First-principles data

r2SCAN on HSE06 geometries predicts that the H_i-Ge_Si associate in diamond cubic silicon (Fd-3m, no. 227) (charge 0, spin 1/2, about C3v symmetry, nucleus: Si with 4 Si at 2.36 Å, 4.46 Å from the atom with the most spin, mean of 3 alike) (remark: this charge is never the stable one; probably depends on the cell's size) has a net spin on the atom (in its Voronoi cell) of 0.004 electrons.
DD-PBE0 on HSE06 geometries gives a La_Hf center in monoclinic hafnia (charge +2, spin 3/2, about C1 symmetry, nucleus: Hf with 7 O at 2.05 to 2.18 Å, 7.05 Å from the atom with the most spin) (remark: a lower, rearranged state exists) a net spin on the atom (in its Voronoi cell) of -0.022 electrons.
DD-PBE0 on HSE06 geometries gives a Zn_Si center in β-silicon nitride (P63/m, no. 176) (charge -1, spin 1/2, about Cs symmetry, nucleus: Si with 4 N at 1.65 to 1.77 Å, 3.5 Å from the atom with the most spin, mean of 2 alike) a net spin on the atom (in its Voronoi cell) of 0.001 electrons.
DD-PBE0 on HSE06 geometries predicts that C on Si's site next to interstitial Cu in alpha-quartz SiO2 (P3221) (charge +2, spin 1/2, about C1 symmetry, nucleus: Si with 4 O at 1.59 to 1.68 Å and 1 Cu at 2.61 Å, 2.61 Å from the atom with the most spin) has a net spin on the atom (in its Voronoi cell) of 0.000 electrons.
r2SCAN on HSE06 geometries gives a Cu_Si center in zinc-blende Si0.5Ge0.5 (F-43m, no. 216) (an ordered alloy, charge 0, spin 1/2, about Cs symmetry, nucleus: Ge with 4 Si at 2.40 to 2.41 Å, 3.95 Å from the atom with the most spin) (remark: not the lowest state that a search found; not HSE06's ground state; probably depends on the cell's size; a mean over unlike nuclei or directions; sensitive to the k-mesh) a net spin on the atom (in its Voronoi cell) of 0.029 electrons.
PBEsol on HSE06 geometries predicts that the V_Si-As_Si associate in 4H-silicon carbide (P63mc, no. 186) (4H polytype, charge -1, spin 1, on the quasi-cubic site of Si and the quasi-cubic site of Si, about C1 symmetry, nucleus: Si with 4 C at 1.83 to 1.90 Å, 1.83 Å from the atom with the most spin, the higher in isotropic coupling's size of 2 such) has a net spin on the atom (in its Voronoi cell) of 0.011 electrons.
HSE06 predicts that the H_i-H_i associate in rutile titania (P42/mnm, no. 136) (charge +1, spin 1/2, about C1 symmetry, nucleus: Ti with 6 O at 1.99 to 2.04 Å, with the most spin) (remark: this charge is never the stable one) has a net spin on the atom (in its Voronoi cell) of 0.714 electrons, a net s spin on the atom (in its PAW sphere) of 0.006 electrons, a net p spin on the atom (in its PAW sphere) of 0.006 electrons and a net d spin on the atom (in its PAW sphere) of 0.694 electrons.